HSE12s gives the (11-20) surface of RbHS (rubidium hydrogen sulfide) (space group R3m, No. 160) (12.9 Å thick film) an electron affinity of 1.43 eV.